As2Cs2K2Zn in R-3m was studied in HSE06 hybrid DFT (remark: without LO-TO splitting), where its highest phonon wavenumber at q = 0 (without LO–TO splitting) equals 317 cm-1.
Within r2SCAN meta-GGA, ordered Pt4PdZn0.5Hg0.5 in I4/mmm (remark: without LO-TO splitting) is found to have a highest phonon wavenumber at q = 0 (without LO–TO splitting) of 206 cm-1.
AlAs4NSb4 in I-4 was studied in r2SCAN meta-GGA (remark: without LO-TO splitting), where its highest phonon wavenumber at q = 0 (without LO–TO splitting) equals 390 cm-1.
Within SevenNet-0 (machine-learned potential), Ta2O5 in Cmmm (remark: without LO-TO splitting) is found to have a highest phonon wavenumber at q = 0 (without LO–TO splitting) of 814 cm-1.
In2Au3Sb5 in R3m was studied in r2SCAN meta-GGA (remark: without LO-TO splitting), where its highest phonon wavenumber at q = 0 (without LO–TO splitting) equals 168 cm-1.
Within CHGNet 0.3.0 (machine-learned potential), Nb3Ta2Ti in P4/mmm (uniaxial strain ∥ [110]: +1.5%) (remark: without LO-TO splitting) is found to have a highest phonon wavenumber at q = 0 (without LO–TO splitting) of 142 cm-1.
Within DFT (PBEsol), ZrRuS in F-43m (remark: without LO-TO splitting) is found to have a highest phonon wavenumber at q = 0 (without LO–TO splitting) of 236 cm-1.
Ge2V in I4/mmm was studied in PET-MAD-S 1.6 (machine-learned potential) (remark: without LO-TO splitting), where its highest phonon wavenumber at q = 0 (without LO–TO splitting) equals 246 cm-1.